Simulation summary

Crystal & Symmetry & Case & Functional & Result \\
\hline
Cs$_{2}$Au$_{2}$TiTe$_{4}$ & C222 & - & r²SCAN+rVV10 & highest lattice vibrational frequency 280 cm-1; highest zone-center longitudinal optical phonon frequency 275 cm-1; average phonon frequency ⟨ω⟩ 100 cm-1; Debye temperature from the mean phonon frequency 191 K; largest gap in the vibrational density of states (VDOS) 104 cm-1; vibrational zero-point energy 18.5 meV/atom \\
lanthanum hafnium oxide pyrochlore & - & p-type carriers & HSE06 + spin-orbit coupling & Seebeck coefficient at room temperature and a carrier concentration of 1e+18 cm⁻³ 564 μV K⁻¹; Seebeck coefficient at room temperature and a carrier concentration of 1e+19 cm⁻³ 368 μV K⁻¹; Seebeck coefficient at room temperature and a carrier concentration of 1e+20 cm⁻³ 190 μV K⁻¹; Seebeck coefficient at room temperature and a carrier concentration of 1e+21 cm⁻³ 103 μV K⁻¹ \\